Q: What does HSE06 hybrid DFT give for Ag on Ti's site in rutile TiO2 (space group P42/mnm) (charge 0, spin 1/2, about D2h symmetry, nucleus: Ti with 6 O at 1.90 to 2.01 Å, 3.6 Å from the atom with the most spin, mean of 4 alike) (remark: hardly checked against measurements for such a metal; this charge is never the stable one)?
A: The isotropic ⁴⁷Ti hyperfine coupling a is -0.25 MHz and the axial ⁴⁷Ti hyperfine coupling b (A∥ = a + 2b) is -0.64 MHz.